Calculated properties

PBEsol on r2SCAN geometries gives Y on Hf's site (2.9 Å into the monoclinic HfO2(001) from the electrode's outer plane; nearest its centre are Y at 0.0 Å, O at 2.2 Å and O at 2.2 Å) in a stack of monoclinic HfO$_{2}$(001) sandwiched between Ti$_{3}$AlC(001) electrodes (remark: atoms' shifts narrowly missed their lab check; one small model of the interface; the stack's own moments are left out) an initial-state contribution to the defect-induced Hf 4f binding-energy shift ΔE$_{B}$ of an individual atom 3.4 Å from the defect center (algebraically higher of 2 distinct shifts at that distance) of -0.06 eV, a change in initial-state Al 2p binding energy caused by the defect at one atom 3.4 Å from its centre of -0.06 eV, a change in initial-state Hf 4f binding energy caused by the defect at one atom 3.5 Å from its centre of -0.12 eV, a change in initial-state Hf 4f binding energy caused by the defect at one atom 3.6 Å from its centre of -0.10 eV, a change in initial-state Hf 4f binding energy caused by the defect at one atom 3.7 Å from its centre of 0.00 eV and a change in initial-state O 1s binding energy caused by the defect at one atom 3.7 Å from its centre of -0.02 eV.
PBEsol on HSE06 geometries gives an O vacancy (charge 0; 5.7 Å into the amorphous HfSiO4 from the interface; nearest its centre are Si at 1.2 Å, Si at 1.3 Å and O at 2.2 Å) in a stack of HfSiO$_{4}$ on (001)-oriented Si (remark: atoms' shifts narrowly missed their lab check; one small model of the interface) a change in initial-state Hf 4f binding energy caused by the defect at one atom 3.7 Å from its centre of 0.08 eV, a change in initial-state Hf 4f binding energy caused by the defect at one atom 3.8 Å from its centre of 0.02 eV, a change in initial-state O 1s binding energy caused by the defect at one atom 4.0 Å from its centre of -0.03 eV and a change in initial-state Hf 4f binding energy caused by the defect at one atom 4.0 Å from its centre of 0.01 eV.